Calculations on Cu3AuIn5Sn3 [Cm] with MACE-MPA-0 (machine-learned potential) yield a shear modulus (VRH average) of 17.24 GPa, an aggregate Young's modulus Y (VRH) of 47.12 GPa, a frequency of the highest optical mode at Γ in the computed cell of 141.8 cm⁻¹, a ΔE_mix vs. I-42m Au4In5Sn3 and I-42m Cu4In5Sn3 of 3.283 meV/atom, a Poisson's ratio νH in the Hill approximation of 0.367 and a vL (polycrystal) of 3.221 km/s.

Calculations on the (010) surface of Hf3Rh2PdGaAl2 [Amm2] (6.2 Å slab) with r²SCAN yield a work function φ of 4.19 eV.

Calculations on the (100) surface of Mg3IrCu [Cmcm] (6.7 Å slab) with HSE06 (remark: doubtful: it includes the strain energy of another functional's geometry) yield a surface energy of 1.18 J m⁻².

With r2SCAN+rVV10, we obtain for a sheet of GeBi2S4 [R-3m] (2 layers) an average electron effective mass of 0.16 m₀.

Calculations on neutral V_Cd in ordered Mg0.25Cd0.125Zn0.625O [P3m1] (relative to the pure elements, supercell of 64 atoms) with vdW-DF-cx (remark: doubtful: it includes the strain energy of another functional's geometry) yield a formation energy of 3.86 eV.

Calculations on neutral Cu_Lu in LaLuCu2O2Se2 [P4mm] (supercell size: 32 atoms) with r²SCAN yield a mean outward displacement of first-shell atoms from the defect site of 0.025 angstrom and a maximum host-atom displacement Δr_max of 0.057 angstrom.

With HISS+SOC, we obtain for the (100) surface of LaZnSi [I-4m2] (4.2 Å slab) a theoretical Eg of 0.26 eV.

Calculations on Fe2CoGe [F-43m] with r²SCAN yield a heat of formation of -0.10 eV/atom.